DFT results

single hydrogen atom at an oxygen vacancy site in amorphous In-W-Zn oxide, cation ratio In:W:Zn = 3:1:2 (charge +1, H coordinated by Zn at 1.72 Å and In at 2.16 Å, nearest-neighbour O of H at 2.74 Å) was studied in r2SCAN (remark: a learned potential made the glass; this method's wavenumbers just missed their lab check), where its ω_max of H (harmonic) equals 1167 cm⁻¹ and its net Bader charge of H equals -0.45 e.

a substitutional H on an O site in amorphous indium magnesium oxide (In/Mg = 5/1) (charge -1, with H bonded to In at 1.85 Å, Mg at 2.15 Å, In at 2.19 Å, and 2.37 Å from the nearest O) was studied in r2SCAN (remark: a learned potential made the glass; this method's wavenumbers just missed their lab check), where its ω_max of H (harmonic) equals 1434 cm⁻¹ and its net Bader charge of H equals -0.54 e.

Within r2SCAN, a substitutional H on an O site in amorphous tin zinc oxide (Sn/Zn = 1/1) (total charge -1, r(Sn–H) = 1.70 Å, r(H···O) = 2.46 Å to the nearest O) (remark: a learned potential made the glass; this method's wavenumbers just missed their lab check) is found to have an ω_max of H (harmonic) of 1951 cm⁻¹ and a net Bader charge of H of -0.35 e.

hydrogen interstitial defect in a-In-W-O, In/W = 5/1 (-1 charge state, H–In bond lengths 1.87 Å and 1.94 Å, shortest H···O distance 2.54 Å) was studied in r2SCAN (remark: a learned potential made the glass; this method's wavenumbers just missed their lab check), where its ω_max of H (harmonic) equals 1366 cm⁻¹ and its net Bader charge of H equals -0.40 e.

single hydrogen atom at an oxygen vacancy site in amorphous Al-Sn-Zn oxide, cation ratio Al:Sn:Zn = 1:2:4 (charge +1, H coordinated by Zn at 1.78 Å and Sn at 1.93 Å, nearest-neighbour O of H at 2.64 Å) was studied in r2SCAN (remark: a learned potential made the glass; this method's wavenumbers just missed their lab check), where its ω_max of H (harmonic) equals 1262 cm⁻¹ and its net Bader charge of H equals -0.48 e.

Within r2SCAN, a substitutional H on an O site in amorphous indium tantalum oxide (In/Ta = 5/1) (charge -1, H coordinated by Ta at 1.85 Å and In at 1.95 Å, nearest-neighbour O of H at 2.37 Å) (remark: a learned potential made the glass; this method's wavenumbers just missed their lab check) is found to have an ω_max of H (harmonic) of 1769 cm⁻¹ and a net Bader charge of H of -0.52 e.

Within r2SCAN, interstitial H in amorphous In2O3 (in cells of 150 atoms) (charge -1, with H bonded to In at 1.98 Å, In at 2.09 Å, In at 2.30 Å, and 2.59 Å from the nearest O) (remark: a learned potential made the glass; this method's wavenumbers just missed their lab check) is found to have an ω_max of H (harmonic) of 1121 cm⁻¹ and a net Bader charge of H of -0.47 e.

Within r2SCAN, H_i in a-In-Ga-Mg-O (In:Ga:Mg = 1:1:1) (-1 charge state, H–In bond lengths 1.85 Å and 1.95 Å, shortest H···O distance 2.53 Å) (remark: a learned potential made the glass; this method's wavenumbers just missed their lab check) is found to have an ω_max of H (harmonic) of 1428 cm⁻¹ and a net Bader charge of H of -0.42 e.

Within r2SCAN, a substitutional H on an O site in amorphous indium tin oxide (In/Sn = 5/1) (+1 charge state, H–In bond lengths 1.90 Å and 2.04 Å, shortest H···O distance 2.69 Å) (remark: a learned potential made the glass; this method's wavenumbers just missed their lab check) is found to have an ω_max of H (harmonic) of 1272 cm⁻¹ and a net Bader charge of H of -0.48 e.

Within r2SCAN, H_i in a-In-Al-Zn-O (In:Al:Zn = 3:1:2) (charge -1, H coordinated by In at 1.79 Å and Zn at 1.86 Å, nearest-neighbour O of H at 2.28 Å) (remark: a learned potential made the glass; this method's wavenumbers just missed their lab check) is found to have an ω_max of H (harmonic) of 1670 cm⁻¹ and a net Bader charge of H of -0.44 e.

Within r2SCAN, a substitutional H on an O site in amorphous indium lanthanum oxide (In/La = 5/1) (defect charge +1, H lying 2.82 Å from the closest O and bound to In at 1.93 and 1.97 Å and to La at 2.80 Å) (remark: a learned potential made the glass; this method's wavenumbers just missed their lab check) is found to have an ω_max of H (harmonic) of 1383 cm⁻¹ and a net Bader charge of H of -0.50 e.

Within r2SCAN, interstitial H in amorphous In-Hf-Zn oxide (In:Hf:Zn = 3:1:2) (charge -1, with H bonded to Zn at 1.75 Å, In at 1.84 Å, and 2.41 Å from the nearest O) (remark: a learned potential made the glass; this method's wavenumbers just missed their lab check) is found to have an ω_max of H (harmonic) of 1665 cm⁻¹ and a net Bader charge of H of -0.44 e.